Simulation summary

| formula | space group | system | method | result | experiment |
|---|---|---|---|---|---|
| Ti3W2Zn | - | (110)-cut slab, about 9 Å thick, with Zr for the outermost Ti | BLYP | DOS within ~0.2 eV of E_F 1.090 states/eV per atom | - |
| InGa2AlSb4 | P-42m | - | PBEsol | theoretical HOMO-LUMO gap 0.097 eV | - |
| Ru4Co7Ni | P3m1 | - | MACE-MPA-0 (machine-learned potential) | elastic stiffness coefficient c44 91.61 GPa; Poisson's ratio (Hill) 0.279 | - |
| GeBi2Te4 | R-3m | S replacing Te (3-fold site), 1 in 16 | r2SCAN+rVV10 | substitutional energy -0.17 eV | - |
| SrY4In5 | P4/mmm | (110) surface, 8.0 Å film | WC | DOS within ~0.2 eV of E_F 0.946 states/eV per atom | - |
| MnFe4 | Fmmm | - | r²SCAN | net spin moment 2.85 μ_B/atom | - |
| Sn2S3Te | P3m1 | neutral vacancy on the S sublattice (site 5 of 6), 48-atom cell | vdW-DF2 | DOS within ~0.4 eV of E_F 0.258 states/eV per atom | - |
| NbC | Amm2 | - | r²SCAN | theoretical band-gap energy 0.00 eV | NbC (phase not stated): band gap = 0 eV (a metal, no gap) |